Computed values

Task: estimate the ωB97M-V//ωB97X-D3(BJ) result for gaseous BH(AsH3) (name: (arsine)hydridoboron).
Answer: B 2p share of the extra electron's orbital in the rearranged anion 84 %, H 1s share of the extra electron's orbital in the rearranged anion 11 % and root-mean-square radius of the extra electron's orbital in the rearranged anion 2.0 Å